Relaxed structures from a DFT study of interstitial Cu at the Ga core of the 30° Shockley partial in GaP (F-43m)

They can include metastable forms and reference structures, such as a clean host or a free molecule. Learned potentials proposed many of the starting structures, and made any amorphous part.

The defect in the dipole's cell (CuGa288P288, charge -1), relaxed in r2SCAN:
577
Lattice="20.6184 -18.908 0.9328 19.5518 18.908 -0.8187 0 0 15.4207" pbc="T T T"
P 12.012 9.03 -0.345
Ga 27.624 9.841 -0.273
P 16.531 5.889 -0.178
Ga 25.437 6.683 -0.189
P 18.739 9.031 -0.157
P 25.413 9.035 -0.196
Ga 14.255 9.811 -0.227
P 14.281 12.181 -0.205
P 21.073 2.743 -0.064
Ga 16.592 3.528 -0.116
Ga 23.282 3.536 -0.083
P 23.223 5.892 -0.14
Ga 18.76 6.671 -0.143
Ga 20.966 9.817 -0.149
P 20.971 12.175 -0.117
Ga 16.524 12.959 -0.13
Ga 23.196 12.965 -0.14
P 23.218 15.321 -0.067
Ga 14.614 0.377 0.032
Ga 21.198 0.385 0.05
P 16.581 15.322 -0.049
Ga 18.823 16.126 -0.019
P 12.456 -0.451 0.074
Ga 25.818 -2.759 0.245
Ga 12.494 -2.811 0.259
P 28.161 -6.686 0.396
Ga 10.326 -6.06 0.447
P 30.415 -3.489 0.416
Ga 30.4 -5.875 0.493
P 10.349 -3.753 0.452
P 8.074 -6.732 0.576
Ga 5.881 -2.782 0.701
Ga 32.681 -2.748 0.792
P 5.921 -0.414 0.879
Ga 3.769 0.41 0.947
P 32.77 -0.371 1.078
P 39.6 -0.412 1.062
Ga 37.421 0.402 1.11
P 4.059 2.764 1.163
Ga 6.345 3.507 1.245
P 6.387 5.882 1.329
Ga 33.159 3.617 1.43
P 33.199 5.958 1.477
Ga 8.643 6.64 1.498
P 9.217 -0.622 1.625
P 10.987 2.678 1.614
P 30.942 2.901 1.611
Ga 28.754 6.737 1.613
P 28.747 9.075 1.632
Ga 10.892 9.839 1.561
Ga 13.212 3.511 1.725
P 13.161 5.88 1.654
P 26.556 5.906 1.732
Ga 15.396 6.668 1.735
P 15.384 9.034 1.713
Ga 24.303 9.821 1.74
P 17.73 2.745 1.836
Ga 26.602 3.549 1.795
P 19.886 5.889 1.793
Ga 22.107 6.676 1.788
P 22.082 9.032 1.775
Ga 17.619 9.815 1.768
P 17.634 12.177 1.799
P 24.302 12.174 1.769
Ga 19.867 12.966 1.82
P 28.837 -0.407 1.931
P 24.399 2.748 1.852
Ga 19.947 3.531 1.851
P 19.909 15.326 1.897
Ga 22.138 16.13 1.883
P 15.692 -0.408 1.994
P 22.316 -0.406 1.992
Ga 11.321 0.342 1.954
Ga 17.883 0.389 1.975
Ga 24.517 0.391 1.967
P 18.005 -16.14 2.113
Ga 20.234 -15.341 2.089
P 20.234 -3.546 2.114
Ga 15.789 -2.765 2.118
Ga 22.453 -2.764 2.119
P 20.294 -12.981 2.163
Ga 15.867 -12.177 2.217
Ga 22.529 -12.198 2.179
P 15.869 -9.825 2.245
P 22.548 -9.835 2.205
Ga 18.09 -9.043 2.203
P 18.069 -6.687 2.19
P 24.774 -6.696 2.227
Ga 13.625 -5.927 2.247
Ga 20.29 -5.905 2.175
P 13.594 -3.575 2.193
P 26.964 -3.547 2.213
Ga 24.786 -9.061 2.254
Ga 27.009 -5.911 2.298
Ga 9.216 -2.901 2.322
Ga 29.194 -2.731 2.263
Ga 30.866 0.657 2.285
P 29.278 -9.879 2.393
Ga 11.432 -9.096 2.356
P 11.431 -6.767 2.371
P 31.53 -6.684 2.451
Ga 6.968 -5.942 2.522
Ga 33.779 -5.921 2.642
P 6.981 -3.598 2.582
P 33.827 -3.549 2.717
Ga 7.238 0.328 2.748
Ga 36.093 -2.782 2.813
P 2.678 -0.41 2.85
Ga 0.503 0.403 2.904
P 36.274 -0.413 2.994
Ga 34.092 0.411 3.094
P 7.515 2.679 3.16
P 34.236 2.776 3.316
Ga 32.094 6.741 3.429
Ga 9.795 3.424 3.483
P 9.777 5.824 3.452
P 29.855 6.031 3.544
P 12.016 9.035 3.512
Ga 29.871 3.714 3.559
Ga 12.012 6.652 3.557
Ga 14.256 9.822 3.628
Ga 27.633 9.845 3.578
P 14.366 2.739 3.693
P 27.72 2.76 3.714
Ga 16.589 3.529 3.743
P 16.533 5.891 3.678
P 23.228 5.893 3.716
Ga 18.762 6.672 3.713
Ga 25.442 6.691 3.665
P 18.743 9.032 3.697
P 25.418 9.043 3.658
Ga 20.97 9.82 3.707
P 14.276 12.196 3.651
P 20.98 12.179 3.736
Ga 16.52 12.97 3.727
Ga 23.205 12.974 3.711
P 21.071 2.744 3.793
Ga 23.281 3.535 3.774
P 16.571 15.335 3.809
P 23.245 15.33 3.777
Ga 18.817 16.131 3.838
P 12.355 -0.422 3.942
P 18.988 -0.401 3.923
P 25.591 -0.41 3.931
Ga 14.541 0.381 3.887
Ga 21.193 0.386 3.909
Ga 27.774 0.377 3.879
P 21.327 -16.139 4.007
Ga 23.576 -15.346 4.028
Ga 19.106 -2.758 4.03
Ga 16.907 -15.342 4.056
P 16.96 -12.981 4.129
P 23.641 -12.983 4.106
Ga 19.187 -12.195 4.1
P 19.2 -9.834 4.127
Ga 21.429 -9.052 4.13
P 21.411 -6.692 4.112
Ga 16.948 -5.9 4.117
Ga 23.641 -5.914 4.139
P 23.585 -3.554 4.069
P 16.895 -3.544 4.06
Ga 12.458 -2.78 4.101
Ga 25.81 -2.762 4.108
Ga 25.892 -12.22 4.179
P 25.916 -9.846 4.192
Ga 14.756 -9.039 4.184
P 14.734 -6.689 4.177
P 28.168 -6.679 4.248
P 12.54 -9.827 4.28
Ga 28.16 -9.062 4.295
Ga 10.303 -5.952 4.283
Ga 30.407 -5.852 4.34
P 10.281 -3.618 4.274
P 30.431 -3.457 4.253
P 8.078 -6.72 4.426
Ga 5.915 -2.761 4.547
Ga 32.72 -2.75 4.653
P 6.03 -0.399 4.672
Ga 3.85 0.393 4.75
Ga 30.988 0.624 4.777
P 39.559 -0.406 4.928
P 33.038 -0.418 5.032
Ga 37.356 0.398 4.979
P 4.079 2.755 5.005
Ga 6.364 3.49 5.082
P 6.397 5.874 5.171
Ga 33.178 3.625 5.275
P 33.208 5.965 5.33
Ga 8.647 6.643 5.346
P 30.984 2.877 5.429
Ga 10.893 9.847 5.414
P 9.082 -0.55 5.538
P 10.979 2.686 5.481
P 13.161 5.884 5.512
Ga 28.751 6.758 5.497
P 28.742 9.097 5.501
Ga 13.199 3.513 5.585
Ga 26.599 3.556 5.628
P 19.886 5.888 5.65
P 26.556 5.915 5.588
Ga 15.395 6.671 5.589
Ga 22.108 6.675 5.643
P 15.387 9.037 5.565
P 22.083 9.033 5.631
Ga 17.622 9.819 5.62
Ga 24.304 9.824 5.596
P 17.642 12.182 5.649
P 24.302 12.176 5.624
P 17.725 2.746 5.695
P 24.397 2.75 5.708
Ga 19.945 3.529 5.711
Ga 19.876 12.972 5.671
P 19.929 15.333 5.743
Ga 22.166 16.136 5.729
P 29.055 -0.348 5.766
Ga 11.167 0.333 5.845
Ga 17.849 0.388 5.833
Ga 24.495 0.392 5.842
Ga 20.226 -15.346 5.944
P 15.639 -0.397 5.854
P 22.301 -0.407 5.857
P 17.991 -16.143 5.969
P 20.293 -12.984 6.019
Ga 22.529 -12.198 6.035
P 18.067 -6.685 6.045
Ga 20.288 -5.904 6.032
P 13.555 -3.545 6.049
P 20.23 -3.546 5.971
Ga 15.76 -2.754 5.976
Ga 22.449 -2.764 5.977
Ga 15.872 -12.172 6.072
P 15.871 -9.82 6.1
P 22.552 -9.834 6.059
Ga 24.791 -9.055 6.106
Ga 18.091 -9.04 6.059
P 24.785 -6.688 6.079
Ga 13.605 -5.898 6.104
Ga 27.023 -5.896 6.149
P 26.992 -3.526 6.063
Ga 29.228 -2.692 6.105
P 29.28 -9.876 6.245
Ga 11.413 -9.035 6.215
P 11.392 -6.687 6.227
Ga 9.168 -2.756 6.204
P 31.528 -6.674 6.304
Ga 6.965 -5.934 6.373
P 6.979 -3.598 6.435
Ga 33.779 -5.917 6.509
P 33.823 -3.549 6.598
Ga 7.266 0.359 6.633
Ga 36.087 -2.771 6.682
P 2.754 -0.403 6.681
Ga 0.558 0.399 6.736
P 36.258 -0.405 6.908
Ga 34.062 0.432 7.008
P 7.492 2.713 7.031
P 34.237 2.791 7.179
Ga 9.774 3.445 7.331
P 9.774 5.84 7.309
Ga 32.091 6.74 7.275
Ga 29.884 3.609 7.387
P 29.875 5.961 7.387
Ga 12.011 6.656 7.413
P 12.017 9.04 7.367
Ga 27.627 9.87 7.438
P 16.529 5.891 7.534
Ga 25.441 6.691 7.523
P 25.418 9.047 7.515
Ga 14.259 9.818 7.483
P 14.286 12.187 7.504
P 14.354 2.74 7.551
P 27.708 2.779 7.558
Ga 16.579 3.528 7.601
Ga 23.287 3.537 7.631
P 23.227 5.895 7.573
Ga 18.758 6.673 7.568
P 18.742 9.035 7.552
Ga 20.97 9.823 7.561
P 20.982 12.184 7.592
Ga 16.53 12.966 7.578
Ga 23.21 12.978 7.568
P 23.251 15.337 7.638
Ga 27.87 0.43 7.657
P 21.074 2.744 7.652
P 16.592 15.328 7.655
Ga 18.838 16.129 7.687
P 12.28 -0.41 7.824
P 18.982 -0.4 7.774
P 25.669 -0.396 7.753
Ga 14.484 0.383 7.767
Ga 21.191 0.386 7.77
P 21.34 -16.141 7.853
Ga 23.589 -15.353 7.869
Ga 16.908 -15.338 7.917
P 16.885 -3.542 7.908
P 23.599 -3.546 7.92
Ga 19.098 -2.757 7.884
P 16.965 -12.978 7.984
P 23.647 -12.988 7.956
Ga 19.191 -12.193 7.954
Ga 25.897 -12.22 8.02
P 19.206 -9.832 7.98
P 25.918 -9.845 8.042
Ga 14.751 -9.036 8.034
Ga 21.434 -9.049 7.983
P 14.725 -6.684 8.024
P 21.419 -6.688 7.964
Ga 16.942 -5.898 7.968
Ga 23.649 -5.908 7.991
Ga 12.423 -2.759 7.976
Ga 25.826 -2.753 7.952
P 12.532 -9.819 8.12
Ga 28.161 -9.061 8.148
P 28.168 -6.677 8.103
P 30.423 -3.456 8.111
Ga 10.271 -5.876 8.166
Ga 30.406 -5.849 8.196
P 10.222 -3.524 8.171
P 8.066 -6.699 8.288
Ga 5.93 -2.773 8.404
Ga 32.693 -2.717 8.521
P 6.096 -0.411 8.543
Ga 3.9 0.396 8.618
P 39.629 -0.411 8.766
Ga 37.441 0.4 8.809
P 32.877 -0.362 8.902
P 4.08 2.762 8.861
Ga 6.348 3.532 8.935
P 6.391 5.902 9.028
Ga 33.174 3.615 9.141
P 33.206 5.959 9.179
Ga 8.646 6.651 9.204
P 10.951 2.684 9.331
P 30.958 2.9 9.322
Ga 28.759 6.75 9.32
P 28.744 9.091 9.341
Ga 10.894 9.849 9.27
Ga 13.183 3.501 9.443
P 13.154 5.875 9.369
P 26.563 5.911 9.442
Ga 15.39 6.665 9.446
P 15.384 9.032 9.423
P 17.721 2.745 9.548
Ga 26.614 3.552 9.499
P 19.883 5.889 9.504
Ga 22.104 6.678 9.498
P 22.081 9.035 9.486
Ga 17.62 9.817 9.476
Ga 24.302 9.827 9.452
P 17.64 12.181 9.507
P 24.302 12.18 9.485
Ga 19.875 12.972 9.528
P 28.898 -0.398 9.635
P 24.413 2.749 9.565
Ga 19.94 3.53 9.563
P 19.929 15.333 9.605
Ga 22.166 16.137 9.589
P 15.639 -0.402 9.701
P 22.349 -0.402 9.701
Ga 11.109 0.336 9.746
Ga 17.844 0.387 9.679
Ga 24.564 0.392 9.682
P 18.013 -16.141 9.818
Ga 20.241 -15.345 9.793
P 20.24 -3.543 9.818
Ga 15.755 -2.757 9.827
Ga 22.462 -2.76 9.827
P 20.301 -12.983 9.871
Ga 15.871 -12.174 9.924
Ga 22.536 -12.2 9.886
P 15.872 -9.822 9.948
P 22.554 -9.836 9.913
Ga 18.094 -9.04 9.909
P 18.071 -6.684 9.892
P 24.781 -6.693 9.934
Ga 20.294 -5.901 9.882
P 13.55 -3.549 9.901
P 26.977 -3.541 9.92
Ga 30.951 0.63 9.866
Ga 24.791 -9.06 9.959
Ga 13.604 -5.9 9.956
Ga 27.016 -5.907 10.005
Ga 29.207 -2.726 9.969
P 29.281 -9.87 10.102
Ga 11.413 -9.035 10.057
P 11.39 -6.687 10.07
P 31.533 -6.672 10.157
Ga 6.967 -5.931 10.242
Ga 9.174 -2.753 10.186
P 6.98 -3.592 10.312
Ga 33.786 -5.921 10.354
P 33.842 -3.554 10.429
Ga 36.111 -2.784 10.524
P 2.769 -0.401 10.541
Ga 7.198 0.378 10.514
Ga 0.568 0.399 10.598
P 36.35 -0.423 10.717
P 9.261 -0.532 10.812
Ga 34.173 0.37 10.785
P 7.455 2.732 10.877
P 34.257 2.755 11.02
Ga 32.103 6.744 11.121
Ga 9.746 3.429 11.183
P 9.766 5.829 11.168
P 29.864 6.039 11.248
P 12.014 9.033 11.222
Ga 29.894 3.724 11.26
Ga 12.004 6.647 11.269
Ga 14.255 9.815 11.338
Ga 27.631 9.843 11.292
P 14.355 2.723 11.405
P 27.742 2.782 11.431
P 16.527 5.886 11.389
P 23.227 5.893 11.423
Ga 18.756 6.67 11.423
Ga 25.441 6.69 11.373
P 18.739 9.031 11.407
P 25.416 9.042 11.368
Ga 20.967 9.82 11.416
P 14.28 12.187 11.361
P 20.978 12.18 11.448
Ga 16.524 12.964 11.437
Ga 23.204 12.975 11.426
P 21.074 2.744 11.498
Ga 16.577 3.524 11.455
Ga 23.283 3.536 11.479
P 16.581 15.327 11.52
P 23.242 15.333 11.502
Ga 18.826 16.129 11.545
P 18.999 -0.401 11.607
Ga 14.534 0.364 11.639
Ga 21.203 0.386 11.601
Ga 27.866 0.417 11.588
P 21.339 -16.14 11.712
Ga 23.586 -15.352 11.728
Ga 19.107 -2.758 11.73
P 12.344 -0.422 11.702
P 25.668 -0.398 11.659
Ga 16.916 -15.342 11.763
P 16.969 -12.981 11.834
P 23.647 -12.986 11.813
Ga 19.194 -12.193 11.805
P 19.206 -9.832 11.833
Ga 21.434 -9.049 11.836
P 21.418 -6.687 11.818
Ga 16.951 -5.901 11.817
Ga 23.649 -5.909 11.847
P 16.897 -3.546 11.751
P 23.6 -3.546 11.777
Ga 12.446 -2.773 11.845
Ga 25.83 -2.757 11.818
Ga 25.893 -12.211 11.882
P 25.918 -9.838 11.901
Ga 14.761 -9.039 11.883
P 14.737 -6.69 11.868
P 12.544 -9.825 11.957
Ga 28.162 -9.058 12.005
P 28.172 -6.673 11.959
Ga 10.3 -5.953 12.048
P 30.439 -3.45 11.967
P 8.075 -6.724 12.145
Ga 30.413 -5.848 12.05
P 10.269 -3.622 12.075
Ga 5.916 -2.769 12.268
Ga 31.079 0.676 12.347
Ga 32.733 -2.752 12.359
P 6.039 -0.402 12.429
Ga 3.857 0.398 12.509
P 39.602 -0.408 12.623
P 33.101 -0.421 12.74
Ga 37.408 0.401 12.682
P 4.067 2.764 12.726
Ga 6.335 3.533 12.795
P 6.386 5.901 12.89
Ga 33.206 3.624 12.971
P 33.216 5.964 13.027
P 31.002 2.894 13.143
Ga 8.642 6.647 13.059
Ga 10.892 9.844 13.124
P 10.932 2.647 13.188
P 13.146 5.857 13.222
Ga 28.75 6.747 13.202
P 28.745 9.082 13.208
Ga 13.178 3.477 13.294
Ga 26.593 3.557 13.34
P 26.553 5.912 13.296
Ga 15.384 6.655 13.3
P 15.379 9.024 13.277
P 22.079 9.03 13.34
Ga 17.616 9.809 13.332
Ga 24.299 9.816 13.307
P 24.294 12.167 13.34
P 17.732 2.744 13.399
P 24.395 2.749 13.414
Ga 19.948 3.531 13.415
P 19.886 5.889 13.357
Ga 22.106 6.674 13.35
P 17.636 12.172 13.362
Ga 19.868 12.965 13.383
Ga 22.145 16.133 13.445
P 15.714 -0.413 13.546
Ga 17.899 0.388 13.529
Ga 24.499 0.392 13.537
P 19.915 15.326 13.459
P 22.306 -0.408 13.551
P 29.16 -0.353 13.595
Ga 11.147 0.305 13.631
P 18.003 -16.14 13.678
Ga 20.235 -15.344 13.651
P 20.297 -12.982 13.727
Ga 22.533 -12.197 13.741
P 18.071 -6.685 13.747
Ga 20.291 -5.904 13.737
P 13.593 -3.578 13.746
P 20.234 -3.546 13.672
Ga 15.789 -2.769 13.68
Ga 22.453 -2.764 13.681
Ga 15.879 -12.171 13.775
P 15.874 -9.821 13.802
P 22.553 -9.832 13.769
Ga 24.792 -9.055 13.818
Ga 18.095 -9.04 13.764
P 24.787 -6.686 13.791
Ga 13.628 -5.928 13.809
P 26.999 -3.524 13.779
Ga 29.244 -2.721 13.84
Ga 11.433 -9.098 13.91
P 11.434 -6.771 13.919
Ga 27.025 -5.897 13.861
P 29.278 -9.874 13.959
P 31.528 -6.678 14.015
Ga 6.959 -5.959 14.091
Ga 9.18 -2.905 14.063
Ga 33.781 -5.928 14.216
P 6.956 -3.619 14.17
P 33.829 -3.559 14.301
Ga 36.094 -2.781 14.389
P 2.713 -0.405 14.402
Ga 7.068 0.377 14.42
Ga 0.531 0.402 14.452
P 36.303 -0.415 14.608
Ga 34.128 0.436 14.69
P 7.456 2.717 14.734
P 9.158 -0.617 14.75
Cu 31.087 0.093 14.908
P 34.244 2.794 14.893
Ga 9.76 3.428 15.045
P 9.765 5.825 15.022
Ga 32.097 6.715 14.98
Ga 29.873 3.606 15.099
P 29.872 5.954 15.095
Ga 12.005 6.645 15.122
P 14.372 2.728 15.255
P 27.696 2.776 15.268
Ga 27.815 0.427 15.398
P 19 -0.403 15.481
P 25.628 -0.404 15.463
P 21.331 -16.139 15.571
Ga 16.916 -15.334 15.627
Ga 23.577 -15.346 15.589
P 16.905 -3.553 15.616
P 23.591 -3.549 15.63
Ga 19.112 -2.761 15.591
P 16.964 -12.975 15.694
P 23.64 -12.984 15.671
Ga 19.191 -12.191 15.663
Ga 25.89 -12.219 15.745
P 19.202 -9.831 15.691
Ga 14.758 -9.053 15.743
Ga 21.431 -9.049 15.693
P 14.741 -6.702 15.733
P 21.414 -6.689 15.674
Ga 16.954 -5.908 15.678
Ga 23.645 -5.911 15.702
P 12.544 -9.854 15.828
P 25.913 -9.847 15.76
Ga 28.156 -9.068 15.862
